Zr<sub>2</sub>Ta<sub>2</sub>Si<sub>3</sub>Ge in Pm, monoclinic | PET-MAD-S 1.6 (machine-learned potential) | G<sub>VRH</sub>: 72.33 GPa | E<sub>Hill</sub>: 185.5 GPa | highest zone-center phonon frequency of the computed cell: 428.1 cm⁻¹ | Poisson's ratio (Voigt–Reuss–Hill average): 0.282 | speed of sound (longitudinal, polycrystalline): 5.324 km/s | S-wave velocity of the polycrystalline material: 2.931 km/s